Computed values

SrMg2Au4 [#139] was studied in DFT (r2SCAN), where its interband imaginary permittivity ε″ at 3 eV equals 7.9 and its interband imaginary permittivity ε″ at 5 eV equals 4.3.

Within r2SCAN shifted to the HSE06 gap, NaSr3BiO6 [#167] is found to have a direct absorption onset at α = 1 μm⁻¹ of 3.87 eV, a computed absorption onset energy minus bandgap of 0.34 eV, a direct absorption onset at α = 10 μm⁻¹ of 4.27 eV, an absorption coefficient at 589 nm from direct transitions of 0.00 per μm and a limiting efficiency of a 0.5-micrometre-thick solar cell based on the direct absorption spectrum of 0.2 %.

K4MgPu3O12 [#229] was studied in DFT (r2SCAN), where its formation energy from the elements equals -2.57 eV/atom.

K2UO3S [#71] was studied in DFT (r2SCAN), where its atomic volume equals 22.3 Å3/atom.

Within r2SCAN shifted to the HSE06 gap, CaBi2F8 [#12] is found to have a direct absorption onset at α = 1 μm⁻¹ of 6.37 eV, a computed absorption onset energy minus bandgap of 0.50 eV, a direct absorption onset at α = 10 μm⁻¹ of 6.44 eV, an absorption coefficient at 589 nm from direct transitions of 0.00 per μm and a limiting efficiency of a 0.5-micrometre-thick solar cell based on the direct absorption spectrum of 0.0 %.

Cs5K3I8 [#166] was studied in r2SCAN+rVV10, where its ΔE_hull equals 38 meV per atom, its E_coh equals 2.87 eV/atom, its density ρ equals 3.63 g cm⁻³ and its E_form (SOC) equals -1.711 eV/atom.

Fe3In2S2 [#166] was studied in DFT (r2SCAN), where its intraband plasma frequency equals 3.54 eV, its RMS Fermi velocity equals 3.95 ×10⁵ m/s, its product of electrical resistivity ρ and carrier mean free path λ equals 17.8 ×10⁻¹⁶ Ω m², its minimum unscreened plasma frequency equals 2.53 eV, its maximum plasma frequency equals 3.96 eV and its product of bulk resistivity and mean free path (ρ_0λ) along the optimal axis equals 14.2 ×10⁻¹⁶ Ω m².

C12H8O14Sr2 [#2] was studied in r2SCAN+rVV10, where its first-order pressure coefficient of the electronic gap equals -42.7 meV/GPa, its computed band gap volume deformation potential equals 1.20 eV, its computed hydrostatic deformation potential of the lowest direct gap (dE/d ln V) equals 1.30 eV and its incompressibility K equals 28.1 GPa.

Within DFT (r2SCAN), Mo2CoIr5 [Amm2] is found to have an intraband plasma frequency of 2.95 eV, an RMS Fermi velocity of 2.61 ×10⁵ m/s, a product of electrical resistivity ρ and carrier mean free path λ of 16.7 ×10⁻¹⁶ Ω m², a minimum unscreened plasma frequency of 2.73 eV, a maximum plasma frequency of 3.19 eV and a product of bulk resistivity and mean free path (ρ_0λ) along the optimal axis of 15.4 ×10⁻¹⁶ Ω m².

Within r2SCAN+rVV10, C4H10CaN8O6 [#2] is found to have an EFG V_zz (Ca) of 2.12 ×10²¹ V/m², an EFG asymmetry parameter η at the Ca site of 0.93, a magnitude of the Ca quadrupole coupling constant of 2.09 MHz and a highest ν_NQR(Ca) of 0.406 MHz.

Within DFT (r2SCAN), Ag3PdF6 [#14] is found to have a saturation magnetization of 0.081 T.

ScIr3B4 [#176] was studied in DFT (r2SCAN), where its formation energy from the elements equals -0.63 eV/atom.